Calculated properties

HSE06 on r2SCAN+rVV10 geometries run on Pca2_1 HfO2 (001) slab in vacuum (3 cation layers), polar axis along c, clean surfaces (remark: not checked against measurements) finished: ΔE_bulk of the parent phase relative to the m-phase (P21/c) = 72.4 meV per cation
one-shot HSE06 on r2SCAN+rVV10 orbitals and geometries run on freestanding ZrO2 membrane with (110) faces and 6 cation layers, derived from the tetragonal P42/nmc polymorph, indexed with a = 3.6 Å, b = 3.6 Å, c = 5.2 Å, coverage of 2 HCl per 26 Å² on each surface (remark: not checked against measurements) finished: ΔE_bulk of the parent phase relative to the m-phase (P21/c) = 96.6 meV per cation
LDA on r2SCAN+rVV10 geometries run on freestanding Hf0.5Zr0.5O2 membrane with (001) faces and 6 cation layers, derived from the tetragonal P42/nmc polymorph, orientation given for a 3.6 Å × 3.6 Å × 5.2 Å cell, alternating hafnium and zirconium planes, 1×2 lateral cell, bare surfaces (remark: not checked against measurements) finished: ΔE_bulk of the parent phase relative to the m-phase (P21/c) = 84.5 meV per cation